First-principles data

Formula, Symmetry, System, Method, max. atomic spin moment ms [Bohr magnetons]
O5VW, "Pmma, no. 51", -, PBE, 0.843
SSeV, -, free-standing 2D crystal, PBEsol, 0.769